[MGGAC] EuOBr (P4/nmm), ε = +2.4% along [001], all other strain components zero: max. atomic spin moment m_s = 5.907 Bohr magnetons
[MS1] PdIrMnTi (P42/mmc): density of states N(E) averaged over approximately E_F ± 0.2 eV = 0.490 states/eV per atom, spin polarisation of the electronic states near the Fermi level = -59.31 %, max. atomic spin moment m_s = 3.780 Bohr magnetons
[DFT (LDA)] Au6Si (R-3m): density of states N(E) averaged over approximately E_F ± 0.2 eV = 0.286 states/eV per atom
[MACE-MPA-0 (machine-learned potential)] GaPtSr (P213): volume per atom = 26 Å^3/atom
[HSE12] SrGe2Te3 (P-3m1) (remark: without LO-TO splitting): top zone-centre optical mode = 166 1/cm
[r2SCAN+rVV10] Sn3TiS7Te (P3m1): density of states N(E) averaged over approximately E_F ± 0.4 eV = 0.257 states/eV per atom
[DFT-r2SCAN] Pd2CuSn (Pmma): length of lattice vector a = 7.890 Å, b = 3.939 Å, c-axis lattice parameter = 7.953 Å, ρ_calc = 10.62 g/cm³, average distance from each atom to its closest neighbor = 2.726 Å, minimum distance from Pd to any other atom = 2.687 Å; vs experiment: Pd2CuSn (cabriite, Pmmm): density = 10.73 g/cm³ (X-ray density)
[DFT-PBEsol] ordered Hf0.5Zr0.5Ni2 (F-43m) (remark: without LO-TO splitting): top zone-centre optical mode = 351 1/cm
[MACE-MPA-0 (machine-learned potential)] AlCu3Nb (Cmcm): bulk modulus B_0 = 139 GPa
[DFT-r2SCAN] Sn3Si2C3 (Fmm2) (remark: doubtful: it relaxed to a cell whose proportions differ from the given one's by over 8%): density of states N(E) averaged over approximately E_F ± 0.2 eV = 0.510 states/eV per atom
[DFT-PBEsol] Ni5Fe2Cr (I4/mmm), (001)-plane biaxial strain: -2% (remark: doubtful): strain perpendicular to the (001) plane = 1.994 %
[MACE-MPA-0 (machine-learned potential)] In2Al2NAs3 (Pmm2), +2% uniaxial strain along [001]: E_strain = 1.325 meV per atom, uniaxial stress σ (positive in tension) = 0.946 GPa
[DFT-r2SCAN] Ga2In5As7 (R3m): volume per atom = 27 Å^3/atom
[DFT-PBEsol] LaGaOSe2 (P4/nmm): volume per atom = 21 Å^3/atom
[r2SCAN+D3(BJ)] ordered ZrS0.2Se1.8 (P3m1): bulk modulus B_0 = 35 GPa
[HISS] PbCa3H2 (Cmcm): bulk modulus B_0 = 36 GPa
[WC] SnIr (R-3m) (remark: doubtful: it includes the strain energy of another functional's geometry): enthalpy of formation = 0.1 eV/atom
[revTPSS] MoZr4N4 (I4/m), (001)-plane biaxial strain: -1.5%: density of states N(E) averaged over approximately E_F ± 0.2 eV = 0.203 states/eV per atom
[PET-MAD-S 1.6+D3(BJ) (machine-learned potential)] NaKFrSb (P-3m1): elastic constant C44 = 8.47 GPa, Poisson's ratio from the Hill-averaged bulk and shear moduli = 0.165, longitudinal wave speed c_L in a polycrystal = 2.470 km s⁻¹, polycrystalline shear wave velocity = 1.564 km s⁻¹, θ_D^el = 147.0 K
[G0W0+BSE] AsF3 (Ama2): binding energy of the first direct exciton = 2.130 eV, E_X (lowest bright state) = 7.177 eV, strong-absorption onset (α = 10 μm⁻¹) = 6.963 eV, spectral reflectance at 589 nm = 4.435 %, refractive index at a wavelength of 589 nm = 1.534, refractive index at a wavelength of 193 nm = 1.958
[SCAN+rVV10] Hg3Zn3Se4Te2 (P3m1), -3% uniaxial strain along [0001] (remark: doubtful: the gap is so narrow that the bands may be crossed or inverted): calculated lowest direct bandgap = 0.017 eV
[DFT-PBEsol] BiO2 (P42/mnm), TiO2 (rutile) type input geometry: enthalpy of formation = -1.0 eV/atom
[HSE06+D3] CB4Cl6O (R3m), at 1 GPa: calculated lowest direct bandgap = 5.410 eV
[DFT-PBEsol] PbV3C (Cmcm), under an applied pressure of 8 GPa: volume per atom = 13 Å^3/atom
[DFT-r2SCAN] Zn2MgCd3Se5Te (Cm): hole effective mass m_h* harmonically averaged over directions = 0.308 mₑ
[rVV10] Pb4H8N2S2 (C2/c): calculated band gap E_g = 1.4 eV
[DFT-HSE06] InFe6Si (R-3m), ferromagnetic order: calculated band gap E_g = 0.0 eV
[DFT-r2SCAN] Pd8Ru (I4/mmm): elastic constant C33 = 237.1 GPa, elastic constant C44 = 97.62 GPa, max. atomic spin moment m_s = 2.512 Bohr magnetons, Poisson's ratio from the Hill-averaged bulk and shear moduli = 0.334, longitudinal wave speed c_L in a polycrystal = 4.855 km s⁻¹, polycrystalline shear wave velocity = 2.427 km s⁻¹
[r2SCAN+D3(BJ)] C2H4N4 (P21/c) (remark: doubtful): average electron effective mass = 1.02 mₑ
[r2SCAN-L] Cr3Si (Pm-3n), +2% biaxial strain in the (001) plane: density of states N(E) averaged over approximately E_F ± 0.2 eV = 0.718 states/eV per atom, E_strain = 14.99 meV per atom, mean biaxial stress (tension positive) = 10.34 GPa
[SevenNet-l3i5 (machine-learned potential)] ordered Ta0.5Nb0.5Sn2 (I422), +4.5% biaxial (110) strain at constant perpendicular cell length: E_strain = 45.54 meV per atom, mean biaxial stress (tension positive) = 5.138 GPa
[r2SCAN+rVV10] SrPbW2S8 (I-4) (remark: doubtful): average electron effective mass = 1.59 mₑ